Task: estimate the ωB97M-V/SMD//B3LYP-D4 result for the aqueous cleavage of the Ge-Ge bond of Ge(GeH3)(OH)2-GeH3 (a cluster model of germanium) by water (4 further explicit waters, in pure water, associative path) (remark: this method missed its lab check; in ωB97M-V/SMD it lies below a neighboring minimum, so is no barrier from that side).
Answer: free energy of TS1 with respect to the isolated reactants at 25 °C (Ge–O formation with 2 H transfers) 95.6 kJ mol⁻¹, G(TS2) − G(separated reactants) for the Ge–Ge bond-breaking step at 25 °C 132.6 kJ mol⁻¹ and TS3 free energy referenced to the free reactants (H transfer, 25 °C) 131.0 kJ mol⁻¹